harmonic transition-state theory on rev-vdW-DF2 gives the splitting of adsorbed Al(CH3)2Cl into adsorbed Al(CH3)2 and one chlorine adatom on the Al-terminated (001) face of theta-phase CuAl2 precovered with nitrogen at an areal density of 10.9 atoms/nm² (1.46 nm² cell) (remark: this method missed its lab check on clean surfaces' barriers; the surface itself rearranges; may include a further rebuilding of the surface) a log10 of the forward rate constant in s⁻¹ at 200 °C of 4.2, a log10 of the forward rate constant in s⁻¹ at 300 °C of 5.8, a log10 of the forward rate constant in s⁻¹ at 400 °C of 7.0 and a log10 of the site-normalized backward rate constant in s⁻¹ at unit coverages, 300 °C of 12.6.
rev-vdW-DF2 with spin-orbit coupling gives a 0°-aligned SnS2-on-GaSe heterobilayer with AbbA-BcA stacking order (sites lettered from the bottom, anions in capitals, strained to a common lattice) (remark: not checked against measurements) an energy of the top of the valence band measured from the vacuum level on the upper side, at 0.24 of the distance from Γ to K of -6.100 eV, a layer-resolved VBM weight (layer 1, numbered bottom to top) of 90 %, a layer-resolved VBM weight (layer 2, numbered bottom to top) of 10 %, a CBM energy at the M point referenced to the top-surface vacuum level of -5.527 eV, a CBM weight on layer 1 from the bottom of 4 % and a CBM weight on layer 2 from the bottom of 96 %.
HSE06 on r2SCAN+rVV10 geometries gives an α-PbO2-type (TiO2)_8 cell with In occupying 1 and V occupying 1 of the Ti positions (lowest arrangement found, stress-free, space group P1) (remark: not checked against measurements; the α-PbO2-type cell's phonons weren't tested) a calculated band gap E_g of 3.6 eV.
PBEsol on HSE06 geometries gives O on As's site with added H (charge 0; 4.4 Å into the In0.5Ga0.5As from the interface; nearest its centre are H at 0.5 Å, O at 0.5 Å and Ga at 2.1 Å) in a stack of Al2O3 on As-terminated In0.5Ga0.5As(001) (remark: atoms' shifts narrowly missed their lab check; one small model of the interface; the alloy is an ordered stand-in) a change in initial-state Ga 2p binding energy caused by the defect at one atom 2.1 Å from its centre of -0.06 eV, a change in initial-state In 3d binding energy caused by the defect at one atom 2.4 Å from its centre of 0.14 eV, a change in initial-state Ga 2p binding energy caused by the defect at one atom 2.7 Å from its centre of -0.84 eV, a change in initial-state In 3d binding energy caused by the defect at one atom 3.4 Å from its centre of 0.36 eV, a change in initial-state As 3d binding energy caused by the defect at one atom 3.6 Å from its centre of 0.03 eV and a change in initial-state As 3d binding energy caused by the defect at one atom 3.7 Å from its centre of -0.05 eV.
PBEsol on r2SCAN+rVV10 geometries gives Sn-substituted perovskite BaTiO3 (5 Sn on Ti sites per 8 formula units) (one quasi-random cell, stress-free, space group Amm2, pseudocubic axes a ≤ b ≤ c) (remark: not checked against measurements) a mean Born effective charge Z*_aa of Ba of 2.77 e, an average Born effective charge of Ba along the b axis of 2.79 e, an average c-axis Born charge of barium of 2.79 e, a mean Born effective charge Z*_aa of Ti of 5.78 e, an average Born effective charge of Ti along the b axis of 5.61 e and an average c-axis Born charge of titanium of 5.61 e.
B2GP-PLYP-D3(BJ)//ωB97X-D3(BJ) gives the gas-phase ion-pair formation e⁻ + AuBr2 → AuBr⁺ + Br⁻ + e⁻ (remark: not checked against measurements) a thermochemical onset at 0 K of 8.77 eV.
rev-vdW-DF2 gives the reaction SiH3I* → SiH2I* + H* on Co/Si-terminated CoSi(100) (remark: it probably has a faster way to split) a d(Si–H) at the transition state for the bond being cleaved of 2.56 Å, an absolute value of the transition-state imaginary frequency, frozen slab of 355 cm^-1, a q_ads(TS), net Bader charge of -0.20 e and a ΔZPE‡ (forward) of -0.07 eV.
HSE06 gives carbon in an interstitial position (C_{i}) in β-silicon nitride (net spin 0 μB at charge +2 and 1 μB at charge +1) (remark: such barriers missed their lab check, and real ones can be far lower) a classical hole trapping barrier from configuration-coordinate potential energy curves, defect charge +1 before capture of 0.01 eV and a Marcus barrier for hole capture in charge state +1 of 0.03 eV.
HSE06 ΔSCF gives an O atom (bonded to 1 H at 0.97 Å and 2 Hf at 2.19 Å; bonded to the added H; 0.7 Å into the monoclinic HfO2 from the interface) at an O vacancy with added 2 H (charge +4; 1.6 Å into the monoclinic HfO2 from the interface) in a stack of m-phase HfO2(001) on an amorphous SiO2 layer (remark: atoms' shifts narrowly missed their lab check; one small model of the interface; the passivant doesn't stay bonded at the defect) a defect-induced shift in the O 1s binding energy of the same atom of 3.74 eV.
r2SCAN gives the carbon-carbon pair (C_{i}–C_{i}) in 4H-silicon carbide (4H polytype, charge +2, Cs symmetry, local vibrational mode: the 2nd highest of 4) a harmonic vibrational frequency shift on substituting ¹³C for both ¹²C atoms of the defect of -25.3 cm^-1.
optB88-vdW//r2SCAN+rVV10 gives the reaction C6H4N3* + H2 → benzotriazole + H* at a full inhibitor layer of benzotriazole (bound by benzotriazole → C6H4N3* + ½ H2; 4.7 per nm²) on clean (111) surface of copper (1.48 nm² cell) (remark: r2SCAN+rVV10 missed its lab check on layers' densities and losses; other bonds change too) an overall reaction energy, separated reactants to separated products of 1.11 eV and a byproduct desorption energy, E_des of 1.44 eV.
r2SCAN+rVV10 predicts that P21/c monoclinic HfO2 with cation-site Sc (6.25%) and anion-site F (3.12%) (stress-free, one quasi-random Hf30Sc2O62F2 cell) has an effective CN of F of 2.9 and a mean bond length around F of 2.176 Å.
r2SCAN+rVV10 gives a B atom (bonded to 3 F, and to O of the surface) of intact adsorbed BF3 on amorphous SiO2 with a surface OH density of 4.1 nm⁻² (coverage 0.69 per nm²) (remark: one small patch, and a learned potential made the glass; the surface is metastable, as it has a lower form; at best metastable, as a reacted form is lower) a d_min(B–F) of 1.35 Å, a B-F bond length (max) of 1.41 Å, a bond length between adsorbate B and surface O of 1.59 Å and a height above the topmost non-hydrogen atom of the adsorbate-free surface of 1.0 Å.
transition-state theory with Eckart tunneling on PW6B95-D3(BJ)//ωB97X-D3(BJ) predicts that the gas-phase reaction SiCl(CH3)3 + cyclo[NHSiH2NHSiH2] → Si(CH3)3(NHSiH2NHSiH2Cl) (second reactant: a molecular model of a silazane ring of two Si; surface modeled: silicon nitride) (remark: not checked against measurements; a structure keeps a stray imaginary mode) has a log10 rate constant (cm3 molecule-1 s-1, 100 °C, high-P limit) of -27.7, a log10 rate constant (cm3 molecule-1 s-1, 200 °C, high-P limit) of -25.2, a log10 rate constant (cm3 molecule-1 s-1, 300 °C, high-P limit) of -23.5 and a log10 rate constant (cm3 molecule-1 s-1, 400 °C, high-P limit) of -22.3.
HSE06 on r2SCAN geometries predicts that a Ga atom (neighbours O at 1.89, 1.90 and 1.90 Å; H at 1.88 Å; nearest metal Zn at 3.00 Å; 1.66 Å from the defect) with the most spin in its sphere at an O vacancy holding one H (charge 0; as H on metal; the missing O was bonded to 2 Ga and 1 Zn; nearest metals Ga at 1.7 Å, Ga at 2.0 Å, Zn at 2.2 Å, Ga at 3.3 Å and Ga at 3.3 Å) in a-In–Ga–Zn–O with cation ratio In:Ga:Zn = 1:4:1 (remark: not checked against measurements; a learned potential made the glass; it may ionize in a larger cell; this method's Ga and In couplings were 30 to 70% too small in two measured radicals; the isotropic part lacks core polarization; this form is never the stable one in HSE06) has a Ga-69 isotropic HFCC of 2620 MHz, a ⁶⁹Ga principal HFCC (smallest in magnitude) of 2570 MHz, a ⁶⁹Ga hyperfine tensor eigenvalue of second-largest magnitude of 2576 MHz and a ⁶⁹Ga hyperfine coupling A_zz (largest-magnitude principal value) of 2715 MHz.
HISS gives N_O in a-In2O3 (at an O site originally bonded to In at 2.02 Å, In at 2.10 Å, In at 2.16 Å, Fermi level at the conduction band minimum, against ½N2 and ½O2) (remark: a learned potential made the glass; not checked against measurements, and a related check on crystals missed; a single hole may be bound too weakly; one site in one model) a formation energy in charge state 0 of 4.64 eV.
r2SCAN+rVV10 with HSE06 band edges gives C on Ga's site in zinc-blende GaSb (F-43m) (remark: an unsure finite-size correction; a lower state may be missing; spin-orbit coupling matters here, and is left out; this method missed its lab check) a (0/-) thermodynamic transition level above the valence band edge of 0.70 eV and a (0/-) thermodynamic transition level below the conduction band edge of 0.18 eV.
harmonic transition-state theory on rev-vdW-DF2 predicts that the reaction AlCpCl2* → AlCpCl* + Cl* on Al-terminated RuAl(100) (remark: this method missed its lab check on barriers) has a log10 of the forward rate constant in s⁻¹ at 200 °C of 8.2, a log10 of the forward rate constant in s⁻¹ at 300 °C of 9.0, a log10 of the forward rate constant in s⁻¹ at 400 °C of 9.6, a log10 of the site-normalized backward rate constant in s⁻¹ at unit coverages, 300 °C of 12.3 and a log10 of the reactive sticking coefficient at 300 °C of 0.0.
ωB97X-D3(BJ) predicts that the transition state of the gas-phase protolysis Ru(C2H5)Cp(CO)2 + CH3OH → Ru(C2H5)(CH3O)(CO)2 + CpH (singlet path) has an imaginary frequency magnitude of 1156 cm^-1 and a Hirshfeld partial charge summed over the first reactant's atoms of 0.08 e.
r2SCAN gives Ag at the Σ5 (310)[001] symmetric tilt grain boundary in fcc Rh (substituting for Rh, 1.09 solute atoms per nm²) a nearest-neighbour Ag–Rh spacing (minimum) of 2.75 Å, a Bader charge of the Ag solute of 0.13 e and an extra boundary-normal displacement of the grains compared with the clean boundary (positive = expansion) of 0.02 Å.
ωB97M-V//ωB97X-D3(BJ) predicts that the gas-phase DEA reaction SiClBr2I + e⁻ → SiClBr2⁻ + I (remark: not checked against measurements) has a thermochemical onset at 0 K of -0.17 eV.
r2SCAN+rVV10 predicts that Mg ad-cluster of 3 atoms on W(110) (lowest heaped or upright form) (remark: the program warned about an electronic state) has a minimum Mg–Mg distance within the cluster of 2.99 Å, a distance to the nearest surface W atom of 2.82 Å, an overall charge state of the cluster from Bader charge analysis of 1.28 e, a sum of the Hirshfeld spin moments of the cluster atoms of 0.0 Bohr magnetons and a cluster–support adhesion energy, E_adh (gas-phase cluster fixed in the adsorbed geometry as reference, positive for binding) of 3.17 eV.
HSE06 + Boltzmann transport with a constant mean free path predicts that trigonal CaAl2Ge2 (P-3m1) (r2SCAN structure) (remark: the same calculation in r2SCAN missed its lab check; its Fermi surface is small, so slight doping could change this greatly; the mean Hall coefficient's sign depends on the scattering that is assumed; so anisotropic that a polycrystal's value can lie far from the mean) has an ordinary R_H at 295 K (H ∥ a, low-field limit, negative if electron-like) of -64.4 ×10⁻¹⁰ m³/C, a low-field ordinary Hall coefficient R_H at 295 K for B ∥ c of -90.9 ×10⁻¹⁰ m³/C and a direction-averaged ordinary low-field Hall coefficient R_H at 295 K (negative for electrons) of -73.2 ×10⁻¹⁰ m³/C.
r2SCAN+rVV10 predicts that AlN, layered hexagonal, buckling suppressed by constraint, cation-site dopants Mg (8.33%) and Si (8.33%) (stress-free, one quasi-random Al40Mg4Si4N48 cell) (remark: not checked against measurements) has a total energy difference with respect to the wurtzite phase of 211.7 meV per formula unit.
PBE0-D3(BJ)/SMD//B3LYP-D4 gives the aqueous cleavage of the Si-N bond of Si(NHSiH3)2(OH)-NHSiH3 (a cluster model of silicon nitride) by HF with HCl (3 further explicit waters, etchant at 1 mol/L, its parts already together, associative path) (remark: this method missed its lab check) a relative Gibbs energy of the pre-reactive complex (25 °C, separated reactants as zero) of -3.9 kJ mol⁻¹, a free energy of TS1 with respect to the isolated reactants at 25 °C (Si–F formation with 2 H transfers) of 36.4 kJ mol⁻¹, a Gibbs free energy at 25 °C of adduct intermediate Int1 referenced to the infinitely separated reactants of -9.0 kJ mol⁻¹, a Gibbs energy ΔG of the 2nd intermediate (addition complex) relative to the infinitely separated reactants at 25 °C of -28.6 kJ mol⁻¹, a relative Gibbs energy of TS3 (Si-N scission, 25 °C, separated reactants = 0) of -21.4 kJ mol⁻¹ and a ΔG of the product complex vs. separated reactants (25 °C) of -63.0 kJ mol⁻¹.
r2SCAN gives an O atom (bonded to 2 In and 2 Ga; 2.99 Å from the defect) at an O vacancy holding one H (charge -1; as H on metal; the missing O was bonded to 1 In and 3 Ga; nearest metals Ga at 1.5 Å, Ga at 2.1 Å, Ga at 2.1 Å, In at 2.3 Å and In at 3.5 Å) in amorphous In-Ga-O with In:Ga = 1:5 (remark: not checked against measurements; a learned potential made the glass; metals trap two of the electrons, and in HSE06 such forms are almost never as stable as charge +1; without the cell's charged background, about 0.2 eV higher per unit of positive charge; with the core hole its sign may differ) an initial-state oxygen 1s core-electron binding energy minus its mean value in the film without defects of 0.30 eV and an initial-state O 1s core-level binding energy shift relative to the same atom in the defect-free structure of 0.12 eV.
ωB97M-V without VV10//ωB97X-D3(BJ) gives gaseous GaCl2(OtBu) (name: (tert-butoxo)dichlorogallium) (remark: not checked against measurements) a mean static electronic polarizability volume α′ of 16.1 Å3.
r2SCAN gives interstitial H in amorphous In-Ga oxide (In:Ga = 1:2) (remark: a learned potential made the glass; not checked against measurements; the RPA puts such levels lower in energy; some of its traps are shallow in r2SCAN, and may ionise in a larger cell) a transition energy E(+1/-1), standard deviation over sites of 0.21 eV and a standard deviation among sites of the charge-state transition level (+1/-1), after any energetically downhill hop in either charge state of 0.21 eV.
transition-state theory on rev-vdW-DF2//r2SCAN+rVV10 gives the reaction [C2H5O]* + MoO2Cl2 → Cl* + [C2H5O]MoO2Cl at a full inhibitor layer of ethanol (bound by EtOH → C2H5O* + H*; 5.1 per nm²) on bare C54 TiSi2(001) surface (1.57 nm² cell, gas at 10 Pa) (remark: not checked against measurements; from a constrained structure, not a true saddle; other bonds change too; the slab has a lower form; the top may be a constrained point on the way into the layer; with estimated vibrations) a base-10 logarithm of the per-site net rate in s⁻¹ at 250 °C, assuming no competing reactions of -2.7, a base-10 logarithm of the per-site net rate in s⁻¹ at 400 °C, assuming no competing reactions of -2.3 and a base-10 logarithm of the per-site net rate in s⁻¹ at 550 °C, assuming no competing reactions of -2.0.
B2GP-PLYP-D3(BJ)//ωB97X-D3(BJ) predicts that the gas-phase ion-pair formation e⁻ + Sn(nBu)Cl3 → Sn(nBu)Cl2⁺ + Cl⁻ + e⁻ (remark: not checked against measurements) has a thermochemical onset at 0 K of 7.52 eV.
PBE0-D3(BJ)//ωB97X-D3(BJ) gives the F⁻ + MoF2(NH2)⁺ ion-pair channel of gas-phase MoF3(NH2) under electron impact (remark: not checked against measurements) a thermochemical onset at 0 K of 9.65 eV.
PW6B95-D3(BJ)//ωB97X-D3(BJ) (ωB97X-V for some structures) predicts that the gas-phase protolysis Ru(C2H5)Cp(CO)2 + HCOOH → Ru(C2H5)(HCOO)(CO)2 + CpH (remark: the same calculation in ωB97M-V missed its lab check on activation energies) has an activation enthalpy at 298 K relative to the separated reactants on the singlet surface of 131.6 kJ mol⁻¹.